Computed values

## ZrHfO<sub>4</sub> (space group Cmmm, orthorhombic), antisite zirconium on the hafnium sublattice (ZrHf), defect formation energy minimized over growth conditions
r2SCAN with HSE06 band edges results
defect formation energy with E<sub>F</sub> halfway between the VBM and CBM: 0.06 eV